First-principles data

Within r2SCAN+rVV10, P63/mmc Ti3Al(10-10) on Fm-3m ScN(100) (remark: this method failed a lab check: work of separation) is found to have an interfacial work of separation of 2.10 J/m2.
Within r²SCAN, C in place of Ge or Si at the interface of SiO2 on Si0.5Ge0.5(001) (1.62×10¹⁴ per cm²) (remark: energies inside the oxide are probably several eV too high; an idealized interface; this method failed its lab check) is found to have an energy difference ΔE (Si site in the bulk-like region of Si0.5Ge0.5 minus main interfacial site) of 0.99 eV, an energy difference ΔE (Ge site in the bulk-like region of Si0.5Ge0.5 minus main interfacial site) of 1.00 eV, an energy at the Ge site in the sixth atomic layer of Si0.5Ge0.5 relative to the main interface site of 0.95 eV, a ΔE vs. main interface site (Si site, 3rd atomic layer of Si0.5Ge0.5) of 0.78 eV, a dopant energy on the Si lattice site in the second Si0.5Ge0.5 atomic layer from the interface, relative to the primary interface site of 0.19 eV and a dopant energy on the Ge lattice site in the second Si0.5Ge0.5 atomic layer from the interface, relative to the primary interface site of 0.00 eV.
Within r2SCAN+rVV10, CuS2(110) [Pa-3]/GaN(11-20) [P6_3mc] (remark: this method failed a lab check: work of separation) is found to have an interfacial work of separation of 0.84 J/m2.
the ZrO2/crystalline Mo3Mg interface, with 7 O/nm² at the interface was studied in r²SCAN (remark: a learned potential made the glass; this method failed its lab check), where its Φ_m,eff equals 3.861 eV.